First-principles data

compound; symmetry; system; theory; calculated band gap [eV]
Al₂Si₂O₇(010) surface; P2₁/c; 9.3 Å slab; r²SCAN; 4.88
Rh₃TiZr₂; Immm; -; HSE06; 0.00
ScPdAu4; -; (010) film, about 9 Å thick (on the ordered crystal's own axes), with Ag for the outermost Au; r²SCAN; 0.00
Cu₂Pd₆Ge; P-62m; -; HSE03; 0.00
PbTl₂HgBr₄; C2/m; -; GW (G₀W₀@HSE06); 3.15
SrAg2GaGe; I4mm; -; HSE06; 0.00
Ga₂HgPo₄(101) surface; I-42m; 5.5 Å slab; HSE06; 1.68
Pd₃V₄Ti₂; Fmm2; -; HSEsol; 0.00